Relaxed structures from a DFT study of these cases:
- a Si dangling bond (backed by two Si and one O) with added F near the interface of Al-doped HfO2/SiO2 on Si(001)
- a Si dangling bond (backed by two Si and one O) near the interface of Al-doped HfO2/SiO2 on Si(001)

They can include metastable forms and reference structures, such as a clean host or a free molecule. Learned potentials proposed many of the starting structures, and made any amorphous part.

A periodic cell (Al4FH4Hf30O130Si122, charge -1), relaxed in r2SCAN:
291
Lattice="10.8885 0 0 0 10.8885 0 1.0586 -0.7859 38.2747" pbc="T T T"
O 2.982 2.78 0.096
Si 9.394 9.187 0.282
Si 1.955 1.544 0.389
Si 9.956 4.241 0.449
Si 1.216 6.494 0.502
Si 7.257 6.917 0.543
Si 6.457 0.761 0.55
Si 4.095 3.841 0.633
Si 4.818 9.924 0.624
Si 0.228 2.601 1.653
Si 0.104 8.121 1.721
Si 8.31 10.767 1.681
Si 5.642 2.581 1.824
Si 2.876 5.431 1.808
Si 8.416 5.358 1.828
Si 5.694 8.116 1.819
Si 2.996 10.837 1.765
Si 9.714 1.26 3.005
Si 1.565 9.446 3.037
Si 1.545 3.981 3.118
Si 7.022 3.979 3.122
Si 4.275 6.771 3.136
Si 4.276 1.284 3.232
Si 9.721 6.76 3.193
Si 7.057 9.429 3.209
Si 0.194 -0.082 4.387
Si 8.401 2.626 4.449
Si 2.906 2.666 4.511
Si 0.204 5.356 4.489
Si 5.647 5.366 4.467
Si 2.924 8.137 4.486
Si 5.644 10.779 4.546
Si 8.378 8.079 4.578
Si 1.519 1.281 5.775
Si 7.04 1.28 5.832
Si 9.713 4.012 5.85
Si 1.586 6.719 5.823
Si 9.776 9.461 5.848
Si 4.299 4.01 5.852
Si 6.978 6.72 5.891
Si 4.213 9.507 5.928
Si 8.392 -0.078 7.195
Si 11.078 2.646 7.191
Si 5.692 2.651 7.194
Si 2.95 5.381 7.2
Si 8.357 5.36 7.231
Si 0.212 8.049 7.194
Si 5.609 8.101 7.221
Si 2.812 0.026 7.328
F 1.706 1.155 8.428
Si 4.384 1.296 8.591
Si 9.726 1.263 8.575
Si 1.598 4.013 8.55
Si 7.014 3.994 8.59
Si 4.297 6.707 8.593
Si 9.738 6.721 8.584
Si 1.547 9.353 8.59
Si 7.033 9.446 8.553
Si 5.72 -0.076 9.947
Si 11.073 -0.133 9.944
Si 2.964 2.648 9.941
Si 8.361 2.601 9.927
Si 11.149 5.371 9.92
Si 2.923 8.044 9.944
Si 8.376 8.104 9.939
Si 5.654 5.348 9.953
Si 9.775 3.96 11.209
Si 4.296 9.443 11.24
Si 1.571 1.244 11.272
Si 4.3 4.002 11.338
Si 7.001 6.749 11.279
Si 7.047 1.27 11.374
Si 1.587 6.724 11.356
Si 9.697 9.461 11.36
Si 8.445 5.365 12.51
Si 2.964 -0.088 12.61
Si 11.07 2.571 12.607
Si 5.671 2.646 12.705
Si 2.98 5.38 12.714
Si 5.595 8.1 12.655
Si 11.084 8.102 12.69
Si 8.355 -0.097 12.802
Si 1.562 3.951 13.898
Si 7.081 4.095 13.921
Si 4.302 1.248 14.034
Si 9.716 6.7 13.984
Si 1.61 9.456 14.002
Si 9.748 1.284 14.138
Si 4.316 6.729 14.148
Si 6.91 9.425 14.11
Si 10.907 5.084 15.204
Si 6.26 5.87 15.219
Si 7.907 7.603 15.174
Si 0.605 0.206 15.341
Si 2.745 2.476 15.259
Si 8.605 3.005 15.3
Si 3.055 8.272 15.432
Si 5.263 10.513 15.46
O 1.656 1.368 15.813
O 9.777 4.048 15.779
O 4.154 9.387 15.92
H 3.357 3.14 16.439
O 0.839 5.574 16.524
H 8.254 7.919 16.581
O 7.825 2.636 16.699
O 6.197 5.381 16.797
O 2.323 7.711 16.806
O 11.162 10.374 16.786
O 5.689 0.295 16.888
Si 1.225 6.761 17.524
O 9.753 1.388 17.875
O 10.752 7.555 17.897
Si 8.341 2.114 18.131
Si 10.544 0.024 18.16
O 4.089 5.097 18.247
Si 5.63 5.571 18.275
Si 6.011 0.138 18.462
O 9.551 9.765 18.715
O 7.258 1.122 18.759
O 5.711 7.089 18.805
O 6.481 9.518 18.776
O 1.782 6.101 18.903
O 8.272 7.561 18.997
Si 9.759 8.182 18.992
O 8.58 3.259 19.253
O 6.401 4.652 19.347
O 0.724 0.33 19.362
Si 3.006 5.187 19.429
Si 6.794 8.097 19.445
O 4.821 0.569 19.478
O 2.547 3.659 19.817
Si 7.608 4.093 20.229
O 10.423 8.017 20.46
O 8.551 5.292 20.827
O 3.651 5.86 20.761
Si 11.19 0.684 20.883
O 9.564 0.939 20.93
O 6.725 8.141 21.061
O 6.877 0.145 21.325
Si 2.295 3.039 21.285
Hf 4.916 0.688 21.446
O 0.987 2.074 21.35
O 6.933 3.236 21.454
Si 8.346 0.44 21.84
O 3.529 2.195 21.927
O 0.658 10.342 21.88
O 1.904 7.854 22.207
O 3.891 10.134 22.197
O 2.017 4.322 22.255
Si 9.092 5.688 22.284
Hf 10.861 8.523 22.266
Hf 2.999 6.293 22.547
Al 7.591 8.494 22.482
O 8.854 9.845 22.508
O 10.642 5.498 22.639
O 8.915 7.298 22.682
O 8.178 1.354 23.195
O 8.154 4.794 23.295
O 5.457 1.435 23.389
Hf 6.842 2.951 23.427
O 4.209 7.55 23.51
Al 0.843 4.441 23.644
Hf 2.9 9.299 23.633
O 6.939 8.954 24.062
O 5.086 3.775 24.342
O 1.958 5.713 24.338
O 0.789 8.746 24.259
Hf 3.782 2.053 24.433
O 1.946 3.05 24.527
O 2.616 0.3 24.579
O 10.361 3.769 24.642
Hf 8.463 -0.284 24.664
O 10.268 0.529 24.656
Hf 8.747 5.087 25.268
O 6.921 6.163 25.283
Hf 5.574 7.894 25.253
Hf 11.184 2.04 25.413
O 7.515 3.407 25.386
O 3.97 9.246 25.416
O 10.196 6.324 25.776
O 7.533 0.842 25.862
O 4.336 6.32 25.936
O 9.225 9.301 26.02
Hf 5.685 4.704 26.141
Hf 10.977 8.203 26.052
Hf 2.508 5.337 26.214
O 4.301 1.432 26.303
Hf 2.967 -0.197 26.666
O 1.543 1.438 26.852
O 3.86 3.976 26.869
O 1.494 6.869 27.042
O 6.332 8.511 27.034
O 1.415 9.369 27.127
Hf 8.048 2.235 27.188
O 10.052 2.247 27.158
O 0.972 4.321 27.167
O 8.661 4.654 27.347
O 6.242 3.226 27.577
O 6.12 5.848 27.894
O 9.92 7.676 27.87
Hf 10.383 5.678 28.012
Hf 8.634 9.265 28.027
O 3.832 9.068 28.206
O 7.914 0.364 28.331
Hf 4.382 2.419 28.278
O 3.126 0.747 28.535
Hf 0.928 2.624 28.481
Hf 5.592 7.668 28.725
Hf 2.028 8.023 28.69
O 3.575 6.595 28.986
O 10.165 9.985 29.047
O 2.726 3.335 29.167
Hf 7.074 4.702 29.201
O 7.951 2.824 29.421
O 7.593 8.257 29.368
O 5.412 0.941 29.471
O 10.79 4.097 29.474
O 11.628 6.604 29.608
O 5.188 3.887 29.81
O 8.886 5.769 29.771
Hf 3.885 -0.538 29.899
Hf 7.383 1.076 30.084
O 1.865 9.511 30.121
Hf 3.563 5.008 30.207
O 11.683 1.522 30.263
O 6.422 6.31 30.445
O 5.027 8.68 30.469
Hf 10.917 -0.404 30.734
Al 8.053 7.095 30.755
Hf 10.903 5.362 31.049
O 8.896 0.205 31.129
O 1.94 4.85 31.444
O 3.798 -0.047 31.786
O 6.536 0.314 31.824
O 4.01 6.153 31.785
Al 1.191 2.215 31.883
O 9.441 6.629 32.041
O 7.456 8.26 32.01
O 10.075 9.178 32.211
O 10.846 3.478 32.342
Hf 5.401 7.634 32.264
O 0.905 7.076 32.511
O 11.438 0.677 32.612
O 2.726 2.49 32.628
Si 5.121 0.025 32.673
Hf 7.954 10.038 32.748
Si 10.357 7.718 32.894
O 7.249 3.462 33.118
Hf 2.531 6.036 33.24
O 6.247 6.068 33.2
O 5.634 9.489 33.247
O 3.495 8.015 33.338
O 5.092 1.413 33.473
O 4.654 3.947 33.511
O 9.134 1.435 33.584
Si 3.91 2.506 33.708
Si 6.161 4.571 33.738
Si 10.664 0.954 34.021
Si 10.922 3.737 34.014
Si 8.263 2.739 34.192
O 1.029 4.944 34.191
O 9.387 3.872 34.543
O 10.081 7.997 34.483
O 3.458 -0.422 34.644
O 11.387 2.274 34.627
O 7.591 -0.451 34.662
Si 3.183 8.875 34.699
O 10.645 -0.337 34.963
O 3.463 5.875 34.977
O 1.599 8.641 34.953
O 3.478 2.128 35.235
O 6.592 4.592 35.278
O 7.46 2.066 35.406
Si 10.994 9.016 35.428
Si 7.054 0.538 35.837
Si 3.852 0.65 35.843
O 4.019 8.231 35.915
O 5.445 0.477 36.123
Si 3.889 6.653 36.314
Si 6.356 4.955 36.817
O 5.298 6.166 36.922
O 10.842 8.902 37.013
O 2.879 0.243 37.081
O 7.833 0.235 37.215
H 10.352 2.908 37.508
O 5.814 3.631 37.533
O 7.742 5.418 37.463
O 2.777 6.518 37.455
H 5.622 8.825 37.476
O 1.242 4.563 38.213
O 9.372 7.228 38.224

A periodic cell (Al4FH4Hf30O130Si122, charge +1), relaxed in r2SCAN:
291
Lattice="10.8885 0 0 0 10.8885 0 1.0586 -0.7859 38.2747" pbc="T T T"
O 2.945 2.826 0.137
Si 9.378 9.226 0.253
Si 1.927 1.576 0.36
Si 9.931 4.274 0.43
Si 6.433 0.791 0.534
Si 1.205 6.53 0.492
Si 7.231 6.943 0.517
Si 4.082 3.873 0.629
Si 4.79 9.952 0.608
Si 0.201 2.632 1.638
Si 2.96 -0.024 1.738
Si 0.084 8.167 1.7
Si 8.291 10.798 1.668
Si 5.612 2.602 1.824
Si 8.39 5.392 1.809
Si 2.857 5.454 1.809
Si 5.668 8.142 1.796
Si 9.697 1.292 2.997
Si 1.539 9.485 3.029
Si 1.517 4.002 3.111
Si 6.996 4.015 3.098
Si 4.257 6.799 3.121
Si 4.213 1.316 3.206
Si 9.695 6.811 3.155
Si 7.035 9.455 3.179
Si 0.18 -0.043 4.399
Si 8.371 2.661 4.421
Si 0.19 5.425 4.44
Si 5.6 -0.072 4.477
Si 2.866 2.685 4.53
Si 5.628 5.398 4.45
Si 2.886 8.148 4.465
Si 8.358 8.116 4.559
Si 1.503 1.29 5.846
Si 6.947 1.334 5.765
Si 4.265 4.051 5.829
Si 9.689 4.09 5.77
Si 1.552 6.757 5.829
Si 9.755 9.501 5.834
Si 6.969 6.747 5.864
Si 4.248 9.477 5.866
Si 8.277 -0.055 7.09
Si 11.068 2.766 7.12
Si 2.897 -0.044 7.236
Si 5.62 2.678 7.178
Si 2.925 5.402 7.195
Si 8.347 5.393 7.21
Si 5.619 8.109 7.229
Si 11.077 8.104 7.207
Si 9.397 1.607 8.252
Si 4.301 1.305 8.576
Si 1.579 4.027 8.561
Si 6.947 4.055 8.555
Si 4.293 6.712 8.59
Si 9.735 6.738 8.583
Si 1.64 9.351 8.576
Si 7.018 9.484 8.564
F 10.409 0.594 9.25
Si 5.674 -0.058 9.941
Si 2.939 2.65 9.938
Si 8.266 2.709 9.941
Si 11.139 5.387 9.929
Si 8.38 8.116 9.937
Si 5.637 5.378 9.964
Si 2.968 8.037 9.974
Si 0.509 10.464 10.269
Si 9.786 3.965 11.21
Si 4.314 3.985 11.338
Si 7.018 6.751 11.296
Si 4.329 9.436 11.275
Si 1.676 1.246 11.368
Si 7.042 1.255 11.358
Si 1.601 6.711 11.365
Si 9.717 9.357 11.456
Si 8.464 5.36 12.53
Si 11.064 2.552 12.611
Si 3.046 -0.105 12.692
Si 5.695 2.634 12.719
Si 2.993 5.362 12.716
Si 5.622 8.088 12.681
Si 8.378 -0.097 12.805
Si 11.124 8.032 12.777
Si 1.569 3.936 13.892
Si 7.101 4.091 13.935
Si 9.721 6.657 14.045
Si 1.639 9.445 14.037
Si 4.357 1.253 14.096
Si 6.938 9.415 14.123
Si 9.761 1.272 14.155
Si 4.328 6.714 14.155
Si 10.928 5.049 15.243
Si 6.264 5.856 15.242
Si 7.916 7.593 15.208
Si 2.763 2.484 15.276
Si 8.611 2.983 15.332
Si 0.622 0.195 15.367
Si 3.079 8.252 15.466
Si 5.307 10.502 15.506
O 1.671 1.37 15.792
O 9.808 4 15.797
O 4.2 9.358 15.909
H 3.347 3.177 16.449
O 0.897 5.552 16.518
H 8.258 7.919 16.609
O 7.823 2.61 16.705
O 6.185 5.349 16.791
O 2.34 7.694 16.816
O 11.191 10.361 16.792
O 5.72 0.283 16.914
Si 1.243 6.738 17.553
O 9.757 1.358 17.831
O 10.756 7.518 17.877
Si 8.357 2.09 18.149
Si 10.549 0.003 18.175
O 4.096 5.071 18.249
Si 5.636 5.542 18.292
Si 6.031 0.114 18.506
O 9.558 9.729 18.683
O 7.284 1.095 18.771
O 5.728 7.068 18.785
O 6.499 9.486 18.76
O 1.802 6.081 18.914
O 8.285 7.531 18.972
Si 9.773 8.151 18.996
O 8.609 3.246 19.243
O 6.435 4.62 19.327
O 0.724 0.318 19.362
Si 6.812 8.068 19.445
O 4.828 0.55 19.483
Si 3.024 5.158 19.452
O 2.548 3.635 19.813
Si 7.634 4.073 20.237
O 10.446 7.995 20.447
O 8.573 5.278 20.818
O 3.682 5.835 20.765
Si 11.189 0.666 20.893
O 9.56 0.912 20.909
O 6.744 8.112 21.053
O 6.878 0.121 21.313
O 0.98 2.061 21.345
Si 2.293 3.02 21.289
O 6.953 3.217 21.446
Hf 4.915 0.669 21.47
Si 8.345 0.42 21.836
O 3.528 2.172 21.918
O 0.661 10.32 21.875
O 2.021 4.31 22.246
O 1.912 7.83 22.203
O 3.897 10.107 22.195
Si 9.105 5.675 22.284
Hf 10.873 8.497 22.274
Al 7.599 8.479 22.484
O 8.86 9.829 22.499
O 10.656 5.492 22.637
Hf 3.013 6.277 22.557
O 8.928 7.288 22.669
O 8.178 1.34 23.182
O 8.16 4.786 23.288
O 5.459 1.425 23.387
Hf 6.848 2.943 23.432
O 4.218 7.537 23.513
Al 0.852 4.426 23.644
Hf 2.906 9.285 23.644
O 6.942 8.945 24.055
O 5.094 3.767 24.336
O 1.975 5.694 24.338
O 0.793 8.731 24.252
Hf 3.785 2.049 24.447
O 1.942 3.026 24.507
O 2.631 0.287 24.576
O 10.271 0.516 24.643
O 10.363 3.762 24.638
Hf 8.465 -0.291 24.661
Hf 8.753 5.082 25.267
O 6.926 6.158 25.279
Hf 5.584 7.888 25.256
Hf 11.181 2.029 25.404
O 7.519 3.402 25.381
O 3.974 9.232 25.42
O 10.204 6.32 25.767
O 7.538 0.841 25.855
O 4.344 6.318 25.942
O 9.224 9.295 26.015
Hf 5.69 4.7 26.139
Hf 10.974 8.201 26.053
Hf 2.515 5.342 26.222
O 4.308 1.423 26.308
Hf 2.971 -0.203 26.668
O 1.548 1.434 26.84
O 3.86 3.966 26.857
O 1.489 6.867 27.047
O 6.343 8.511 27.036
O 1.415 9.366 27.126
Hf 8.052 2.232 27.184
O 10.056 2.241 27.154
O 0.977 4.317 27.162
O 8.667 4.651 27.342
O 6.245 3.226 27.576
O 6.124 5.847 27.894
O 9.913 7.669 27.862
Hf 10.387 5.674 28.003
Hf 8.625 9.258 28.02
O 3.832 9.072 28.205
O 7.915 0.361 28.324
Hf 4.384 2.419 28.278
O 3.119 0.752 28.537
Hf 0.932 2.619 28.467
Hf 5.593 7.667 28.723
Hf 2.027 8.024 28.689
O 3.574 6.594 28.982
O 10.158 9.973 29.047
O 2.727 3.339 29.165
Hf 7.074 4.699 29.201
O 7.952 2.821 29.419
O 7.589 8.255 29.369
O 5.411 0.94 29.471
O 10.792 4.094 29.469
O 11.625 6.608 29.611
O 5.187 3.889 29.811
O 8.887 5.764 29.776
Hf 3.88 -0.534 29.894
Hf 7.383 1.073 30.074
O 1.863 9.512 30.122
Hf 3.561 5.008 30.202
O 11.677 1.519 30.255
O 6.419 6.313 30.449
O 5.025 8.683 30.468
Hf 10.917 -0.406 30.724
Al 8.052 7.095 30.751
Hf 10.894 5.362 31.034
O 8.892 0.2 31.131
O 1.936 4.855 31.449
O 3.797 -0.038 31.784
O 6.538 0.326 31.828
O 4.007 6.156 31.786
Al 1.187 2.219 31.867
O 9.44 6.632 32.042
O 7.456 8.266 32.008
Hf 5.399 7.64 32.25
O 10.074 9.185 32.224
O 10.844 3.478 32.345
O 0.907 7.084 32.526
O 11.438 0.684 32.609
O 2.72 2.489 32.621
Si 5.123 0.029 32.662
Hf 7.956 10.04 32.738
Si 10.354 7.72 32.892
O 7.247 3.47 33.119
Hf 2.524 6.033 33.228
O 6.248 6.079 33.203
O 5.625 9.493 33.246
O 3.488 8.013 33.343
O 5.085 1.405 33.491
O 4.65 3.951 33.496
O 9.129 1.438 33.586
Si 3.906 2.511 33.692
Si 6.154 4.579 33.719
Si 10.664 0.964 34.011
Si 10.924 3.74 34.012
Si 8.266 2.747 34.183
O 1.035 4.941 34.205
O 9.387 3.878 34.547
O 10.083 7.998 34.489
O 3.446 -0.418 34.649
O 11.379 2.278 34.638
O 7.582 -0.444 34.671
Si 3.184 8.877 34.693
O 10.645 -0.326 34.964
O 3.459 5.871 34.989
O 1.606 8.645 34.988
O 3.474 2.148 35.231
O 6.558 4.6 35.274
O 7.456 2.085 35.408
Si 10.992 9.03 35.408
Si 7.042 0.558 35.818
Si 3.849 0.668 35.815
O 4.029 8.243 35.918
O 5.434 0.497 36.148
Si 3.887 6.665 36.301
Si 6.34 4.972 36.799
O 5.279 6.173 36.957
O 10.826 8.933 37.009
O 2.871 0.281 37.072
O 7.814 0.268 37.221
O 7.731 5.441 37.448
H 10.329 2.941 37.493
O 2.779 6.554 37.467
H 5.583 8.846 37.467
O 5.826 3.65 37.552
O 1.224 4.598 38.233
O 9.351 7.265 38.242

A periodic cell (Al4FH4Hf30O130Si122, net moment 1 μB), relaxed in r2SCAN:
291
Lattice="10.8885 0 0 0 10.8885 0 1.0586 -0.7859 38.2747" pbc="T T T"
O 2.991 2.789 0.116
Si 9.411 9.195 0.264
Si 1.963 1.55 0.373
Si 9.967 4.244 0.436
Si 6.47 0.769 0.543
Si 1.234 6.501 0.502
Si 7.268 6.919 0.519
Si 4.111 3.847 0.631
Si 4.826 9.931 0.611
Si 0.236 2.603 1.647
Si 0.114 8.133 1.72
Si 8.332 10.773 1.675
Si 5.652 2.584 1.831
Si 2.885 5.424 1.818
Si 8.423 5.362 1.812
Si 5.705 8.119 1.796
Si 3.001 10.84 1.752
Si 9.733 1.266 3.01
Si 1.57 9.463 3.035
Si 1.551 3.967 3.118
Si 7.037 3.989 3.113
Si 4.296 6.774 3.117
Si 4.266 1.29 3.22
Si 9.728 6.763 3.173
Si 7.076 9.424 3.18
Si 0.211 -0.072 4.417
Si 8.404 2.629 4.446
Si 5.672 -0.089 4.502
Si 2.907 2.659 4.54
Si 0.215 5.359 4.472
Si 5.663 5.376 4.463
Si 2.919 8.118 4.459
Si 8.395 8.088 4.568
Si 7.027 1.293 5.821
Si 4.305 4.027 5.841
Si 9.735 4.011 5.827
Si 1.586 6.718 5.811
Si 4.295 9.448 5.842
Si 9.779 9.47 5.842
Si 1.544 1.275 5.855
Si 7.007 6.718 5.879
Si 2.958 -0.067 7.212
Si 8.386 -0.04 7.189
Si 0.208 2.678 7.211
Si 5.665 2.656 7.194
Si 2.953 5.384 7.196
Si 8.38 5.35 7.236
Si 0.255 8.077 7.195
Si 5.637 8.089 7.236
Si 4.309 1.308 8.573
Si 9.717 1.355 8.555
Si 1.606 4.019 8.554
Si 6.996 4.004 8.582
Si 4.293 6.711 8.588
Si 9.746 6.73 8.582
Si 1.646 9.427 8.552
Si 7.018 9.47 8.557
F 9.871 9.561 8.763
Si 10.957 10.67 9.831
Si 5.672 -0.064 9.944
Si 8.347 2.642 9.942
Si 11.136 5.369 9.929
Si 2.944 8.075 9.945
Si 2.909 2.627 9.955
Si 5.635 5.346 9.959
Si 8.36 8.109 9.974
Si 1.495 1.182 11.182
Si 9.763 3.978 11.225
Si 4.281 3.984 11.318
Si 1.575 6.749 11.335
Si 6.974 6.748 11.285
Si 4.295 9.449 11.263
Si 7.035 1.27 11.358
Si 9.676 9.456 11.44
Si 8.427 5.373 12.535
Si 2.929 -0.068 12.594
Si 11.066 2.553 12.585
Si 5.659 2.64 12.704
Si 2.962 5.383 12.695
Si 5.585 8.1 12.684
Si 11.083 8.099 12.73
Si 8.33 -0.085 12.837
Si 1.546 3.946 13.871
Si 7.065 4.09 13.925
Si 4.282 1.242 14.022
Si 9.702 6.699 14.005
Si 1.61 9.468 14.006
Si 9.744 1.295 14.136
Si 4.296 6.722 14.147
Si 6.895 9.428 14.134
Si 10.901 5.076 15.212
Si 6.243 5.864 15.231
Si 7.894 7.604 15.197
Si 2.739 2.492 15.253
Si 8.596 3.004 15.316
Si 0.6 0.214 15.354
Si 3.038 8.271 15.45
Si 5.243 10.516 15.481
O 1.645 1.388 15.799
O 9.768 4.047 15.783
O 4.146 9.377 15.925
H 3.351 3.164 16.425
O 0.858 5.565 16.508
H 8.233 7.914 16.604
O 7.815 2.626 16.701
O 6.177 5.371 16.796
O 2.3 7.714 16.81
O 11.17 10.377 16.788
O 5.659 0.313 16.895
Si 1.21 6.749 17.534
O 9.747 1.379 17.857
O 10.725 7.526 17.885
Si 8.336 2.102 18.138
Si 10.537 0.018 18.167
O 4.076 5.086 18.244
Si 5.616 5.561 18.284
Si 5.995 0.136 18.473
O 9.544 9.751 18.693
O 7.257 1.103 18.752
O 5.697 7.083 18.798
O 6.455 9.508 18.752
O 1.771 6.087 18.901
O 8.255 7.559 18.988
Si 9.747 8.17 18.992
O 8.574 3.252 19.248
O 6.4 4.642 19.341
O 0.715 0.324 19.362
Si 2.998 5.174 19.435
Si 6.778 8.095 19.441
O 4.809 0.575 19.481
O 2.536 3.647 19.814
Si 7.605 4.086 20.232
O 10.419 8.01 20.45
O 8.549 5.286 20.82
O 3.648 5.852 20.756
Si 11.18 0.676 20.887
O 9.553 0.928 20.917
O 6.711 8.146 21.054
O 6.869 0.141 21.314
O 0.976 2.067 21.349
Si 2.284 3.032 21.288
Hf 4.907 0.686 21.457
O 6.928 3.23 21.45
Si 8.336 0.434 21.836
O 3.519 2.191 21.928
O 0.648 10.332 21.877
O 2.004 4.319 22.249
O 1.898 7.849 22.199
O 3.884 10.128 22.193
Si 9.084 5.687 22.281
Hf 10.855 8.51 22.266
Hf 2.995 6.291 22.547
Al 7.579 8.494 22.478
O 8.845 9.841 22.501
O 10.636 5.509 22.636
O 8.903 7.298 22.668
O 8.171 1.349 23.188
O 8.149 4.792 23.29
O 5.451 1.433 23.388
Hf 6.839 2.949 23.43
O 4.203 7.549 23.506
Al 0.835 4.446 23.641
Hf 2.893 9.298 23.634
O 6.93 8.953 24.057
O 5.086 3.773 24.34
O 1.954 5.716 24.331
O 0.782 8.742 24.252
Hf 3.779 2.055 24.441
O 1.946 3.057 24.531
O 2.614 0.3 24.576
O 10.266 0.53 24.649
O 10.357 3.768 24.634
Hf 8.463 -0.286 24.661
Hf 8.743 5.086 25.266
O 6.919 6.162 25.28
Hf 5.569 7.893 25.251
Hf 11.181 2.04 25.409
O 7.513 3.405 25.383
O 3.964 9.243 25.413
O 10.196 6.32 25.771
O 7.532 0.84 25.857
O 4.332 6.316 25.932
Hf 10.976 8.198 26.049
O 9.225 9.297 26.015
Hf 5.683 4.704 26.14
Hf 2.504 5.329 26.206
O 4.301 1.428 26.304
Hf 2.965 -0.199 26.665
O 1.541 1.434 26.847
O 3.858 3.971 26.865
O 1.494 6.862 27.04
O 6.328 8.51 27.03
O 1.414 9.364 27.123
Hf 8.047 2.233 27.183
O 10.051 2.245 27.154
O 0.969 4.315 27.163
O 8.66 4.653 27.343
O 6.242 3.225 27.575
O 6.119 5.848 27.893
O 9.922 7.673 27.866
Hf 10.383 5.674 28.007
Hf 8.635 9.263 28.022
O 3.831 9.069 28.204
O 7.916 0.362 28.326
Hf 4.383 2.418 28.278
O 3.122 0.748 28.535
Hf 0.93 2.619 28.475
Hf 5.592 7.668 28.721
Hf 2.028 8.02 28.685
O 3.577 6.597 28.986
O 10.166 9.981 29.044
O 2.726 3.335 29.166
Hf 7.075 4.7 29.198
O 7.951 2.822 29.418
O 7.593 8.255 29.363
O 5.412 0.939 29.47
O 10.79 4.093 29.472
O 11.629 6.601 29.608
O 5.188 3.887 29.809
O 8.889 5.766 29.77
Hf 3.883 -0.538 29.895
Hf 7.384 1.073 30.078
O 1.866 9.508 30.119
Hf 3.564 5.007 30.202
O 11.684 1.518 30.26
O 6.424 6.311 30.446
O 5.029 8.681 30.467
Hf 10.921 -0.406 30.728
Al 8.057 7.094 30.748
Hf 10.904 5.359 31.041
O 8.897 0.2 31.128
O 1.942 4.85 31.447
O 3.801 -0.048 31.785
O 6.541 0.316 31.823
O 4.015 6.149 31.785
Al 1.195 2.214 31.875
O 9.447 6.629 32.039
O 7.462 8.26 32.005
O 10.079 9.179 32.216
O 10.851 3.475 32.343
Hf 5.407 7.631 32.253
O 0.914 7.078 32.517
O 11.445 0.677 32.61
O 2.729 2.486 32.624
Si 5.127 0.022 32.666
Hf 7.96 10.036 32.74
Si 10.362 7.717 32.891
O 7.255 3.459 33.115
Hf 2.534 6.031 33.234
O 6.255 6.067 33.199
O 5.638 9.487 33.244
O 3.503 8.008 33.339
O 5.095 1.404 33.48
O 4.66 3.944 33.502
O 9.14 1.431 33.584
Si 3.915 2.504 33.699
Si 6.165 4.569 33.725
Si 10.672 0.955 34.016
Si 10.93 3.735 34.012
Si 8.272 2.738 34.186
O 1.039 4.939 34.198
O 9.394 3.871 34.544
O 10.092 7.995 34.485
O 3.464 -0.426 34.645
O 11.39 2.273 34.632
O 7.597 -0.454 34.666
Si 3.196 8.87 34.694
O 10.656 -0.335 34.965
O 3.469 5.87 34.983
O 1.614 8.638 34.964
O 3.486 2.133 35.233
O 6.585 4.585 35.272
O 7.468 2.07 35.407
Si 11.006 9.019 35.415
Si 7.061 0.542 35.827
Si 3.863 0.653 35.827
O 4.034 8.233 35.917
O 5.452 0.482 36.135
Si 3.904 6.654 36.306
Si 6.366 4.959 36.803
O 5.309 6.167 36.931
O 10.855 8.91 37.009
O 2.89 0.255 37.076
O 7.838 0.247 37.217
O 7.758 5.423 37.443
H 10.373 2.912 37.492
O 5.838 3.64 37.546
O 2.802 6.526 37.468
H 5.622 8.837 37.465
O 1.256 4.572 38.227
O 9.39 7.233 38.226
